formula; space group; system; theory; remark; result
Nb2B3; Cmcm; -; HSE06 hybrid DFT; not checked against measurements; "areal ballistic conductance for transport normal to the (001) plane 0.797 ×10¹⁵ S/m²; areal ballistic conductance for transport normal to the (100) plane 0.707 ×10¹⁵ S/m²; areal ballistic conductance for transport normal to the (010) plane 0.549 ×10¹⁵ S/m²; areal ballistic conductance for transport normal to the (110) plane 0.704 ×10¹⁵ S/m²; areal ballistic conductance for transport normal to the (101) plane 0.726 ×10¹⁵ S/m²; areal ballistic conductance for transport normal to the (011) plane 0.794 ×10¹⁵ S/m²"
Rb2LaNb2O7; Cmcm; r2SCAN structure, axes c < b < a; r2SCAN + SOC; -; areal ballistic conductance for transport normal to the (111) plane 0.188 ×10¹⁵ S/m²